PBEsol predicts that Cu4NaS4 (P-3m1) (r2SCAN-relaxed structure) has a mean Fermi velocity of 4.62 ×10⁵ m/s.
r2SCAN predicts that Cu2TlTe2 (I4/mmm) (r2SCAN-relaxed structure) has a mean Fermi velocity of 5.87 ×10⁵ m/s.
HSE06 gives NiYSi3 (Cmmm) (r2SCAN-relaxed structure, a < c < b) a mean Fermi velocity of 8.58 ×10⁵ m/s.
HSE06 gives β-Ni3Sb (Fm-3m) (r2SCAN structure) (remark: the lattice has imaginary phonons at 295 K in one or more functionals) a mean Fermi velocity of 8.18 ×10⁵ m/s.